Calculated properties

When CaYPt4In2 in P-6m2 is calculated with DFT-r2SCAN, the ΔH_f is -0.95 eV per atom. We ran DFT-r2SCAN on RbHgBeF6 in C2 and found that its ΔH_f is -2.40 eV per atom. When WFeNi2 in I-4m2 is calculated with DFT-r2SCAN, the ΔH_f is 0.10 eV per atom. We ran DFT-r2SCAN on LiGdAuAl in F-43m and found that its ΔH_f is -0.61 eV per atom.